Formula & Symmetry & Case & Method & Remark & Result \\
\hline
triclinic ordered In$_{0.5}$Ga$_{0.5}$S$_{0.125}$Se$_{0.875}$ & P1, No. 1 & neutral gallium vacancy (VGa) (site 1 of 4), 32-atom host supercell, chemical potentials taken from the elemental phases & r2SCAN+rVV10 & - & defect formation enthalpy ΔH$_f$ 2.53 eV \\
CrRhPtPd & P4mm & V substituting for Cr, 1 in 8 & HSE & - & electronic density of states near the Fermi level (within about 0.4 eV) 0.503 states/eV per atom; spin polarization near the Fermi level 0.90 %; net spin magnetization integrated over the cell 1.254 μB; maximum local spin moment 3.022 μB \\
trigonal Sn$_2$NbBa$_3$O$_9$ & P$\bar{3}$m1, No. 164 & - & HSE & doubtful: it includes the strain energy of another functional's geometry & enthalpy of mixing ΔH$_{mix}$ from the Pm$\bar{3}$m end members BaSnO$_3$ and BaNbO$_3$ 46.90 meV atom⁻¹ \\
cubic PdIrCa$_6$Sr$_2$ & Fm$\bar{3}$m, No. 225 & neutral interstitial palladium ($\mathrm{Pd_{i}}$), 30-atom host supercell, chemical potentials taken from the elemental phases & OFR2 & doubtful: it includes the strain energy of another functional's geometry & defect formation enthalpy ΔH$_f$ -0.76 eV \\